Compound	Space group	System	Theory	Result
MgNbCo2	Fm-3m	-	r²SCAN	density of states within about 0.4 eV of the Fermi level 0.541 states/eV per atom; spin polarisation near the Fermi level 39.07 %; shear modulus (Hill average) 87.41 GPa; Young's modulus (Hill average) 221.2 GPa; elastic constant C11 252.8 GPa; elastic constant C12 109.0 GPa
TaNi3Al2	P4/mmm	-	vdW-DF	density of states within about 0.4 eV of the Fermi level 0.652 states/eV per atom
Sc4Os3Ru3Co2	R-3m	1 + 1 superlattice	BEEF-vdW	density of states within about 0.4 eV of the Fermi level 0.978 states/eV per atom; spin polarisation near the Fermi level -20.81 %; largest spin moment on one atom 0.840 μB
Ca2PdIrIn	Pmmm	(1+1) SL	SOGGA11	density of states within about 0.4 eV of the Fermi level 0.442 states/eV per atom